DFT results

rhombohedral Ga4InAsSb4 in R3m, neutral interstitial Ga, 30-atom cell, from the pure elements | PET-OMat-S (machine-learned potential) | formation energy E_f: 1.22 eV